{"compound": "tetragonal Ag9Cu", "space_group": "P4/mmm", "system": "(110) facet, d_slab = 4.1 Å", "method": "EAM (force field)", "E_surf [J/m²]": 1.0}
{"compound": "cubic MgAg2Cu", "space_group": "Fm-3m", "system": "(110) facet, d_slab = 6.7 Å", "method": "HSE12s", "remark": "doubtful: it includes the strain energy of another functional's geometry", "E_surf [J/m²]": 0.9}
{"compound": "monoclinic Mg2Cd2Se3Te", "space_group": "Cm", "system": "Cu at the Cd position (next to 4 Se), substitution level 1/8", "method": "r²SCAN", "lattice parameter along the a axis [Å]": 14.41, "length of lattice vector b [Å]": 4.274, "cell length c [Å]": 7.531, "average bond length at the dopant site (4 nearest neighbors) [Å]": 2.472, "relative change in volume per atom [%]": -2.005}
{"compound": "orthorhombic Nb7Mo5", "space_group": "Cmmm", "system": "neutral Mo monovacancy (next to 8 Nb), Mo-rich environment, 24 atoms per supercell", "method": "HSE06", "remark": "doubtful: it includes the strain energy of another functional's geometry", "formation energy [eV]": 3.3}